When Mn<sub>2</sub>GeSe<sub>5</sub> in C222<sub>1</sub> is calculated with r2SCAN+rVV10, the density is 4.97 g/cm³, the energy above competing phases is 131 meV/atom and the cohesive energy is 3.53 eV/atom.